{"compound": "Cu2GaBSe4", "space_group": "I-4", "method": "DFT-LDA", "calculated band gap E_g [eV]": 0.90}
{"compound": "NiAl3", "space_group": "C2/m", "system": "(010) surface, 4.2 Å film", "method": "r2SCAN meta-GGA", "calculated band gap E_g [eV]": 0.00, "expt.": "bulk NiAl3 (Pnma): band gap = 0 eV (metallic, no gap)"}
{"compound": "Al2Ti", "space_group": "Fm-3m", "system": "(111) surface, 17.8 Å film", "method": "DFT (PBEsol)", "mean nearest-neighbor separation [Å]": 2.634, "z_max − z_min of the slab's atomic positions [Å]": 15.23, "min. internuclear distance [Å]": 2.542}
{"compound": "Sb4SeTe5", "space_group": "C2/m", "method": "rev-vdW-DF2", "formation enthalpy [eV atom⁻¹]": -0.16}
{"compound": "InN", "space_group": "F-43m", "system": "(110) surface, 10.6 Å film", "method": "HSE06 hybrid DFT", "IP [eV]": 5.86}
{"compound": "YSc2AlN4", "space_group": "P2/m", "method": "DFT (PBE)", "a [Å]": 5.561, "length of lattice vector b [Å]": 3.208, "c-axis lattice parameter [Å]": 5.601, "density ρ [g/cm³]": 4.632, "mean nearest-neighbor separation [Å]": 2.229, "conventional unit cell angle β [degrees]": 110.0}
{"compound": "BiSbS3", "space_group": "R3m", "system": "sheet, 2 layers", "method": "DFT-LDA", "calculated band gap E_g [eV]": 0.51}
{"compound": "ScAlO3", "space_group": "R3c", "system": "(11-20) surface, 5.1 Å film", "method": "DFT (PBEsol)", "IP [eV]": 6.41}
{"compound": "Ta2NbC3", "space_group": "P-3m1", "system": "neutral niobium monovacancy, 24-atom cell", "method": "DFT-LDA", "electronic DOS in a window of about ±0.4 eV centered on the Fermi energy [states/eV per atom]": 0.283}
{"compound": "Zr2Si", "space_group": "I4/mcm", "system": "(101) surface, 4.1 Å film", "method": "RPBE", "work function φ [eV]": 2.89}
{"compound": "HfSnO4", "space_group": "I41md", "method": "DFT (PBEsol)", "a [Å]": 6.780, "c-axis lattice parameter [Å]": 6.432}
{"compound": "PtCuAl4", "space_group": "R-3m", "system": "tin dopant on an aluminum site (10-fold site), 1 in 16", "method": "DFT (PBEsol)", "energy of substitution [eV]": 0.35}